{"compound": "tetragonal perovskite PTO", "method": "GW (G0W0 from HSE06)", "calculated electronic band gap [eV]": 3.8}
{"compound": "SrZnSb", "space_group": "P63/mmc", "method": "PBEsol", "incompressibility [GPa]": 44}
{"compound": "triclinic BeCu₂GeTeSe₃", "space_group": "P1, No. 1", "method": "PBEsol", "VRH shear modulus G [GPa]": 32.93, "VRH Young's modulus [GPa]": 85.30, "largest normal-mode wavenumber at the simulation cell's Brillouin-zone center [cm-1]": 478.6, "excess enthalpy over a mechanical mixture of I4̄ BeCu₂GeTe₄ and I4̄ BeCu₂GeSe₄ [meV per atom]": 12.99, "polycrystalline Poisson's ratio ν (Hill average)": 0.295, "polycrystalline P-wave velocity [km s⁻¹]": 4.481}
{"compound": "InAl4P2Sb3", "space_group": "Cm", "method": "PET-OMat-S (machine-learned potential)", "formation enthalpy [eV atom⁻¹]": -0.3}
{"compound": "Ga3Al2BAs6", "space_group": "P3m1", "system": "-0.8% biaxial strain in the (0001) plane", "method": "r2SCAN", "lowest Γ-point phonon frequency excluding acoustic modes (imaginary reported as negative) [cm-1]": 43.32}
{"compound": "tetragonal VCo₃Al₂", "space_group": "P4/mmm, No. 123", "system": "+2.4% strain along the [001] axis, no transverse cell relaxation", "method": "TASK", "mean density of states in a window of roughly ±0.2 eV centred on EF [states/eV per atom]": 0.552, "spin polarization near EF [%]": 77.61, "largest single-site spin moment (m_max) [μB]": 1.082}
{"compound": "AgCuAl2S4", "space_group": "I-42m", "method": "HISS", "remark": "without LO-TO splitting", "highest optical phonon frequency at Γ [cm-1]": 472}
{"compound": "IrB4", "space_group": "R-3m", "method": "MACE-MPA-0 (machine-learned potential)", "remark": "doubtful: it relaxed to a cell whose proportions differ from the given one's by over 8%", "mean atomic volume [Å³ per atom]": 8}
{"compound": "tetragonal BaRu₂C₂", "space_group": "I4/mmm, No. 139", "method": "PET-OMat-S (machine-learned potential)", "VRH shear modulus G [GPa]": 45.23, "VRH Young's modulus [GPa]": 118.8, "c11 [GPa]": 219.9, "c12 [GPa]": 123.9, "c13 [GPa]": 39.17, "c33 [GPa]": 155.3}
{"compound": "monoclinic Mg₃Be₂CdTe₆", "space_group": "Cm, No. 8", "method": "optPBE-vdW", "electron effective mass m* [mₑ]": 0.17}
{"compound": "Rb2KTlBr4", "space_group": "P2/m", "method": "r2SCAN", "mean atomic volume [Å³ per atom]": 39}
{"compound": "tetragonal NaCl₂F", "space_group": "P4/mmm, No. 123", "method": "r2SCAN", "lowest Γ-point phonon frequency excluding acoustic modes (imaginary reported as negative) [cm-1]": 58.42, "mean high-frequency relative permittivity": 2.816, "directionally averaged long-wavelength refractive index": 1.678, "birefringence Δn (ne − no)": 0.609}
{"compound": "hexagonal CaMg₆La", "space_group": "P6̄m2, No. 187", "method": "PET-OMat-S (machine-learned potential)", "c44 [GPa]": 15.05, "polycrystalline Poisson's ratio ν (Hill average)": 0.305}
{"compound": "tetragonal CoNi₂Ga", "space_group": "P4/mmm, No. 123", "method": "HSE06", "calculated electronic band gap [eV]": 0.0}
{"compound": "cubic Ti₂MoAu", "space_group": "Fm3̄m, No. 225", "method": "HSE06", "c44 [GPa]": 69.93, "polycrystalline Poisson's ratio ν (Hill average)": 0.332, "polycrystalline P-wave velocity [km s⁻¹]": 5.243, "S-wave velocity of the polycrystalline material [km s⁻¹]": 2.628, "Debye temperature from elastic constants [K]": 349.3}
{"compound": "monoclinic InGaSSe₂", "space_group": "Cc, No. 9", "method": "vdW-DF", "calculated smallest direct gap [eV]": 0.830}